Simulation summary

| Formula | Case | Theory | Remark | Result |
|---|---|---|---|---|
| Co(CH$_{2}$CHCH$_{2}$)(CO)$_{3}$* + H* → Co(CO)$_{3}$* + CH$_{3}$CHCH$_{2}$* on CoSi$_{2}$(111) (Si termination, precovered with 8.1 H per nm²) | in-plane cell area 1.49 nm² | optB88-vdW//rev-vdW-DF2 | the same calculation in rev-vdW-DF2 missed its lab check on clean surfaces' barriers; the layer has a lower arrangement that the search missed; the barrier may be far too high, as the path may not begin at the reactant's lowest pose; only an estimate, as no saddle converged | activation barrier from the separately adsorbed reactants 2.06 eV |
| MoCl$_{4}$* + B* → MoCl$_{3}$* + BCl* on Mo(321) (16.2 B/nm² precoverage) | in-plane cell area 1.11 nm² | RPBE//rev-vdW-DF2 | a pose with a barely broken bond is lower; an adsorbed state may be short-lived; it may split as it lands; the search may have missed a lower arrangement of the layer; only an estimate, as no saddle converged | activation barrier from the separately adsorbed reactants 0.17 eV |
| Ir(cod)(a) + O(a) → Ir(cyclo[CH$_{2}$CH$_{2}$CHCHCH$_{2}$CHCHCH])(a) + OH(a) on the Ir(100) facet | cod: 1,5-cyclooctadiene | optB88-vdW//rev-vdW-DF2 | the same calculation in rev-vdW-DF2 missed its lab check | activation barrier from the separately adsorbed reactants 1.12 eV |
| reaction Ru(CH2CHCHCH2)(PhEt)* + O* → Ru(PhEt)* + CH2CHCHCH2O* on Ru(10-15) precovered with 5.9 O per nm² | 1.69 nm² cell, PhEt: ethylbenzene | optB88-vdW//rev-vdW-DF2 | the same calculation in rev-vdW-DF2 missed its lab check on clean surfaces' barriers; the layer rearranges into a higher form than its reference, and a lower one may exist; the search may have missed a lower arrangement of the layer; only an estimate, as no saddle converged | activation barrier from the separately adsorbed reactants 0.42 eV |
| the reaction Co(acac)3* + O* → Co(acac)2* + CH3C(O)2CHC(CH3)O* on Co(0001) | acac: acetylacetonate | optB88-vdW//rev-vdW-DF2 | the same calculation in rev-vdW-DF2 missed its lab check; the barrier may be far too high, as the path may not begin at the reactant's lowest pose; DFT didn't follow the whole path | activation barrier from the separately adsorbed reactants 1.72 eV |
| surface reaction Hf(CH$_{3}$)$_{2}$(ads) + H(ads) → Hf(CH$_{3}$)(ads) + CH$_{4}$(ads) on Si-terminated HfSi(210) (lattice parameters b < c < a) | - | rev-vdW-DF2 | this method missed its lab check; the saddle is only one stage's, and another may be higher; a lower minimum lies just before the saddle; DFT didn't follow the whole path | activation barrier from the separately adsorbed reactants 0.97 eV |
| reaction H2* + Cl* → HCl* + H* on Si-terminated C54-TiSi2(111) precovered with 10.3 Cl per nm² | in-plane cell area 1.36 nm² | r2SCAN+rVV10//rev-vdW-DF2 | the same calculation in rev-vdW-DF2 missed its lab check on clean surfaces' barriers; the surface itself rearranges; the layer rearranges into a lower form than its reference; an adsorbed state may be short-lived; the layer has a lower arrangement that the search missed; the barrier may be far too high, as the path may not begin at the reactant's lowest pose; may include a further rebuilding of the surface; a lower path, on which other bonds change too, may exist | activation barrier from the separately adsorbed reactants 1.58 eV; reverse activation barrier from the separately adsorbed products 1.34 eV |
| step AlH$_{3}$F* + ZrF$_{3}$* → ZrHF$_{3}$* + AlH$_{2}$F* on ZrAl$_{3}$(110) (D0_23 structure, Al-terminated) | - | RPBE//rev-vdW-DF2 | - | activation barrier from the separately adsorbed reactants 0.17 eV |